DFT results

Within r2SCAN shifted to the HSE06 gap, Ag$_2$FeSnS$_4$ in I-42m, tetragonal is found to have a refractive index at 589 nm (across c) of 3.21 and a refractive index at 589 nm (along c) of 2.89.
BaAuScSe$_2$S in Cmcm, orthorhombic was studied in r2SCAN shifted to the HSE06 gap, where its refractive index at 589 nm (along a) equals 3.13, its refractive index at 589 nm (along b) equals 2.97 and its refractive index at 589 nm (along c) equals 3.18.
Within r2SCAN+rVV10 shifted to the HSE06 gap, triclinic KRhH2F8 in P-1, no. 2 is found to have a refractive index at 589 nm (at 48° from c) of 1.63, a refractive index at 589 nm (at 43° from c) of 1.67 and a refractive index at 589 nm (at 32° from a) of 1.81.
CaHfO$_3$ in P4mm, tetragonal was studied in r2SCAN shifted to the HSE06 gap, where its refractive index at 589 nm (across c) equals 1.96 and its refractive index at 589 nm (along c) equals 1.95.
Within r2SCAN+rVV10 shifted to the HSE06 gap, CH$_7$F$_5$N$_4$Zr in Pnma, orthorhombic is found to have a refractive index at 589 nm (along a) of 1.58, a refractive index at 589 nm (along b) of 1.49 and a refractive index at 589 nm (along c) of 1.58.
C$_{10}$H$_{10}$ClNO in P2$_1$, monoclinic was studied in r2SCAN+rVV10 shifted to the HSE06 gap, where its refractive index at 589 nm (at 44° from a) equals 1.70, its refractive index at 589 nm (along b) equals 1.93 and its refractive index at 589 nm (at 35° from c) equals 2.16.
Ba5Sc6O14 in Cmc21 was studied in r2SCAN shifted to the HSE06 gap, where its refractive index at 589 nm (along a) equals 1.87, its refractive index at 589 nm (along b) equals 1.85 and its refractive index at 589 nm (along c) equals 1.87.
Tl2Pm2US6 in C2/m was studied in r2SCAN+rVV10 shifted to the HSE06 gap, where its refractive index at 589 nm (perpendicular to the ab plane) equals 2.36, its refractive index at 589 nm (at 3° from a) equals 2.43 and its refractive index at 589 nm (nearly perpendicular to the ac plane) equals 2.46.